- MgBeZn2O4 [I-42m], (100) surface, 4.4 Å film: hybrid DFT (HSE06) theoretical band gap 1.57 eV
- C5HfNbTi3 [I4mm], (110) slab, slab thickness = 4.4 Å: hybrid DFT (HSE06) theoretical band gap 0.00 eV
- Pt3S9SeSn2 [Cm]: rev-vdW-DF2 theoretical band gap 0.74 eV
- YZrCo2 [P4/mmm], (110) surface, 4.5 Å film: hybrid DFT (HSE06) theoretical band gap 0.00 eV